Simulation summary

We ran G0W0 with the Bethe-Salpeter equation (from r2SCAN) on LaCd3(CN2)2F5 (space group Cm) and found that its calculated G0W0+BSE optical gap is 3.76 eV, its G0W0-BSE energy of the first direct exciton is 3.79 eV and its calculated exciton binding energy included in the optical gap is 0.56 eV.
When HfSiO4 (space group I41/amd) is calculated with G0W0 with the Bethe-Salpeter equation (from r2SCAN) (remark: estimated for the indirect exciton, with the direct one at 7.40 eV), the calculated G0W0+BSE optical gap is 7.02 eV. When HfSiO4 (amorphous) is measured, the band gap is 6.0 eV.
We ran G0W0 with the Wannier-Mott model (from r2SCAN) on BaGa2SiSe6 (space group P1) (remark: with the binding by the Wannier-Mott model) and found that its calculated G0W0+BSE optical gap is 3.51 eV and its G0W0-BSE energy of the first direct exciton is 3.53 eV. In the lab, BaGa2SiSe6 (trigonal, R3) shows a band gap of 2.88 eV.
We ran G0W0 with the Bethe-Salpeter equation (from r2SCAN) on MgHfO3 (space group R3c) and found that its calculated G0W0+BSE optical gap is 7.00 eV, its G0W0-BSE energy of the first direct exciton is 7.02 eV and its calculated exciton binding energy included in the optical gap is 0.66 eV.
We ran G0W0 with the Wannier-Mott model (from r2SCAN) on MgZn2Te3 (space group Cc) (remark: with the binding by the Wannier-Mott model) and found that its calculated G0W0+BSE optical gap is 2.97 eV and its G0W0-BSE energy of the first direct exciton is 2.97 eV.
We ran G0W0 with the Wannier-Mott model (from r2SCAN) on ordered Mg0.25Cd0.75Te (space group Amm2) (remark: with the binding by the Wannier-Mott model) and found that its calculated G0W0+BSE optical gap is 2.10 eV.
We ran G0W0 with the Bethe-Salpeter equation (from r2SCAN) on O1-NiO2 (remark: estimated for the indirect exciton, with the direct one at 1.90 eV) and found that its calculated G0W0+BSE optical gap is 1.67 eV.
When C22H4O2F8 (space group P-1) is calculated with G0W0 with the Bethe-Salpeter equation (from r2SCAN), the calculated G0W0+BSE optical gap is 2.28 eV, the G0W0-BSE energy of the first direct exciton is 2.37 eV, the calculated exciton binding energy included in the optical gap is 1.65 eV and the first singlet exciton binding energy using G0W0 levels is 1.65 eV.